Simulation summary

Compound; Space group; System; Theory; Computed VBM–CBM gap [eV]
Sn4S7Se; R3m, no. 160; at 3 GPa; sX-LDA; 1.3